First-principles data

| Crystal | Symmetry | Case | Method | Remark | Result |
|---|---|---|---|---|---|
| tetragonal In4AuBa2Ge3 | #115 | - | rev-vdW-DF2 | - | density of states N(E) averaged over approximately EF ± 0.4 eV 0.417 states/eV per atom |
| Ta3V3SiGe2 | P-62m | - | LDA (VWN) | - | density of states N(E) averaged over approximately EF ± 0.4 eV 0.927 states/eV per atom; spin polarisation near the Fermi level -3.89 %; largest local spin magnetic moment μ_spin 0.520 Bohr magnetons |
| YPd6Sb4 | P-6m2 | P substituting for Sb (6-fold site), 1 in 12 | HSE06 | - | density of states N(E) averaged over approximately EF ± 0.4 eV 0.324 states/eV per atom |
| orthorhombic Ga2Co3Mn | #65 | neutral vacancy on the Co sublattice (14-fold site), calculated in a cell of 24 atoms | r2SCAN | - | density of states N(E) averaged over approximately EF ± 0.4 eV 0.595 states/eV per atom; spin polarisation near the Fermi level -8.55 %; M_tot per cell 23.12 Bohr magnetons; largest local spin magnetic moment μ_spin 3.532 Bohr magnetons |
| hexagonal CoSc6Te2 | #189 | neutral Co interstitial, calculated in a cell of 27 atoms | PBEsol | - | density of states N(E) averaged over approximately EF ± 0.4 eV 0.893 states/eV per atom |
| rhombohedral Al3Ga2N3P2 | #160 | Ge replacing P (next to 1 Al and 3 Ga), 1/8 substitution | HSE06 | - | density of states N(E) averaged over approximately EF ± 0.4 eV 0.072 states/eV per atom |
| LaZn4Ga2 | P2/m | - | r2SCAN+D3(BJ)-ATM | - | density of states N(E) averaged over approximately EF ± 0.4 eV 0.294 states/eV per atom |
| monoclinic Co2Sb2TeS | #4 | - | PBEsol | doubtful: the average over energy may be far from the value at the Fermi level itself, and can even change the other way | density of states N(E) averaged over approximately EF ± 0.4 eV 0.362 states/eV per atom |
| tetragonal Al2LaSrO6 | #123 | - | r2SCAN | - | density of states N(E) averaged over approximately EF ± 0.4 eV 0.577 states/eV per atom |
| monoclinic Sc4NS | #12 | B replacing N, 1/6 substitution | LDA | - | density of states N(E) averaged over approximately EF ± 0.4 eV 0.712 states/eV per atom |
| monoclinic Au2InSb | #6 | Cd replacing In, 1/8 substitution | HSE06 | - | density of states N(E) averaged over approximately EF ± 0.4 eV 0.347 states/eV per atom |
| tetragonal Al7Cu | #123 | neutral Cu-on-Al antisite defect (site 3 of 4), calculated in a cell of 32 atoms | PBEsol | - | density of states N(E) averaged over approximately EF ± 0.4 eV 0.377 states/eV per atom |
| orthorhombic WTiSi | #62 | Nb replacing Ti, 1/8 substitution | optB88-vdW | - | density of states N(E) averaged over approximately EF ± 0.4 eV 0.510 states/eV per atom |
| La2CuO4 | Cmce | Nb substituting for Cu, 1 in 4 | vdW-DF2 | - | density of states N(E) averaged over approximately EF ± 0.4 eV 0.019 states/eV per atom |
| rhombohedral CuBa | #166 | La replacing Ba, 1/14 substitution | PBEsol | - | density of states N(E) averaged over approximately EF ± 0.4 eV 0.794 states/eV per atom |
| tetragonal Mn2CrSi | #123 | - | r2SCAN | doubtful: a missing or small moment may come from starting with too little spin, or none | density of states N(E) averaged over approximately EF ± 0.4 eV 0.613 states/eV per atom |
| monoclinic MoWZr2S8 | #6 | Ta replacing Zr (site 2 of 2), 1/8 substitution | HSEsol | - | density of states N(E) averaged over approximately EF ± 0.4 eV 0.327 states/eV per atom |
| NbNi2 | Fd-3m | Al substituting for Ni, 1 in 16 | HSE06 | - | density of states N(E) averaged over approximately EF ± 0.4 eV 0.954 states/eV per atom |
| tetragonal Cu2Ca2Sr | #127 | Hf replacing Sr, 1/6 substitution | r2SCAN+SOC | - | density of states N(E) averaged over approximately EF ± 0.4 eV 0.682 states/eV per atom |
| cubic PtFe4Hf | #216 | - | HSE12s | - | density of states N(E) averaged over approximately EF ± 0.4 eV 0.441 states/eV per atom; spin polarisation near the Fermi level -48.35 %; largest local spin magnetic moment μ_spin 3.290 Bohr magnetons |
| orthorhombic Al2Ta3W3 | #25 | - | MS1 | - | density of states N(E) averaged over approximately EF ± 0.4 eV 0.831 states/eV per atom |
| orthorhombic Ni2RhTa | #38 | neutral vacancy on the Ni sublattice (site 1 of 3), calculated in a cell of 32 atoms | r2SCAN | - | density of states N(E) averaged over approximately EF ± 0.4 eV 0.483 states/eV per atom |
| orthorhombic Ni7Pt3 | #25 | - | r2SCAN | - | density of states N(E) averaged over approximately EF ± 0.4 eV 1.117 states/eV per atom; spin polarisation near the Fermi level -63.04 %; largest local spin magnetic moment μ_spin 0.843 Bohr magnetons |
| hexagonal Ga6Pd4Ca | #187 | Al replacing Ga (11-fold site), dopant: Al, 8.33% | HSE06 | - | density of states N(E) averaged over approximately EF ± 0.4 eV 0.286 states/eV per atom |